Crystal	Symmetry	System	Method	Remark	Result
Mo3 Ti1	Cmmm	(010) surface, t_film = 6.7 Å	TASK	-	workfunction 4.3 eV
Al1 Pt1 Zr1	P-62c	neutral point defect Zr_Pt (next to 6 Al and 3 Zr), 36 atoms per supercell	r2SCAN+SOC	doubtful: the average over energy may be far from the value at the Fermi level itself, and can even change the other way	density of states N(E) averaged over approximately EF ± 0.4 eV 0.473 states/eV per atom
Au1 Pd1 Pt1 Ti1	I-4m2	-	EAM (force field)	-	lowest optical-branch frequency at the BZ center (negative for an imaginary mode) 98.06 cm⁻¹
S3 Sn1 Sr2	C2/c	(001) surface, t_film = 11.9 Å	PET-OMat-S (machine-learned potential)	-	surface formation energy 0.4 J/m²
Ba1 In8 Mg4	C2/m	neutral point defect H_i, 26-site supercell, all Δμ = 0 relative to the elemental phases	AM05	doubtful: it includes the strain energy of another functional's geometry	E_form 0.3 eV
Sc4As3Se	Cmmm	neutral As vacancy (site 1 of 2), 32-atom cell, from the pure elements	DFT-r2SCAN	-	E_form 3.9 eV
CsCl-type PdCu	-	point defect Na_Cu, site fraction 1/16	r2SCAN+SOC	doubtful: the average over energy may be far from the value at the Fermi level itself, and can even change the other way	density of states N(E) averaged over approximately EF ± 0.4 eV 0.889 states/eV per atom
Au2Cu8Si	C2/m	(100) surface, 12.7 Å film	HISS	-	workfunction 4.5 eV
Am1 F2 O2 Rb1	R-3m	(11-20) surface, t_film = 8.5 Å	HSE12s	-	magnetic moment 0.7 μB per atom
Sc2MnRh3	Cmmm	-	DFT-PBEsol	-	lowest optical-branch frequency at the BZ center (negative for an imaginary mode) 108.6 cm⁻¹
ordered Ba0.5Sr0.5CuSi	-	(11-20)-cut slab, ca. 8 Å thick	DFT-HSE06	-	calculated electronic band gap 0.0 eV
Co3NiSi8	C2/m	neutral Co-on-Si antisite (site 4 of 4), 36-atom cell, from the pure elements	TM	doubtful: it includes the strain energy of another functional's geometry	E_form 1.5 eV
Cu4Ge2SeSTe4	Cm	-	vdW-DF-cx	doubtful: it includes the strain energy of another functional's geometry	alloy formation enthalpy from the Imm2 parent compounds Cu2GeSeTe2 and Cu2GeSTe2 1.309 meV atom⁻¹
Sb5 Sc6 Te1	C2/m	(010) surface, t_film = 12.3 Å	DFT-PBEsol	-	surface formation energy 1.2 J/m²
AgPb2ClBr4	C2/m	(100) surface, 5.9 Å film	MS1	doubtful: it includes the strain energy of another functional's geometry	surface formation energy 0.2 J/m²
Co8N	Fm-3m	(111) surface, 12.3 Å film	DFT-r2SCAN	doubtful: it includes the strain energy of another functional's geometry	surface formation energy 2.3 J/m²
Pb2 Se2 Sn1 Te1	P-3m1	point defect Bi_Te, site fraction 1/4	DFT-HSE06	-	calculated gap between the highest occupied and lowest unoccupied levels 0.000 eV
Al1 Nb2 Zr1	P4/mmm	neutral point defect Nb_i, 32-site supercell, all Δμ = 0 relative to the elemental phases	DFT-PBEsol	-	E_form 2.2 eV
At6 Cs2 Po1	Fm-3m	-	DFT-PBEsol	without LO-TO splitting	top zone-centre optical mode 121 cm⁻¹
Ba3 O1	Cmme	(110) surface, t_film = 12.0 Å	TM	-	calculated electronic band gap 0.0 eV
Al2 Se4 Te1	I4/m	-	HSEsol	-	calculated electronic band gap 2.2 eV
Ba7Sr4Ca	-	(10-10) film, about 12 Å thick (on the ordered crystal's own axes), with Rb for the outermost Ba	DFT-HSE06	-	workfunction 2.2 eV
ZrFe5Ga7	Cm	neutral Fe vacancy (next to 3 Fe and 7 Ga), 26-atom cell	DFT-PBEsol	-	density of states N(E) averaged over approximately EF ± 0.4 eV 0.651 states/eV per atom; spin polarization near the Fermi level -17.75 %; net spin magnetic moment per cell 14.84 μ_B; largest on-site spin moment 2.133 μ_B
Cu1 Hf1 Pd1	I4mm	-	OFR2	-	density of states N(E) averaged over approximately EF ± 0.2 eV 0.384 states/eV per atom; average vF 5.052 10⁵ m/s
Ba2PtSi	Amm2	-	SG4	doubtful: it includes the strain energy of another functional's geometry	formation enthalpy -0.6 eV/atom
As2 In5 N2 P1	R3m	(11-20) surface, t_film = 3.9 Å	DFT-r2SCAN	-	CBM depth below vacuum 3.8 eV
Ge2 Ni1 Zr2	C2/m	(010) surface, t_film = 7.9 Å	DFT (LDA)	-	density of states N(E) averaged over approximately EF ± 0.2 eV 0.814 states/eV per atom
orthorhombic MgSiN2	Pna21	Pt substituting for Si, 1 in 8	PBEsol+SOC	-	net spin magnetic moment per cell 1.942 μ_B; largest on-site spin moment 0.756 μ_B; largest orbital moment magnitude on any atom 0.222 μ_B
β-Mn3Al9Si	-	-	r2SCAN+rVV10	doubtful: the moment doesn't fit the electron count, so bands are partly filled on this k-mesh	largest on-site spin moment 1.984 μ_B
F1 O7 Sb1 Ta2	Cmmm	-	DFT-HSE06	-	calculated electronic band gap 3.3 eV
NbW3Mo2	Imma	(110) surface, 8.1 Å film	HISS	doubtful: it includes the strain energy of another functional's geometry	surface formation energy 4.1 J/m²
SrScIn	P4/nmm	(100) surface, 4.9 Å film	DFT-HSE06	-	calculated electronic band gap 0.2 eV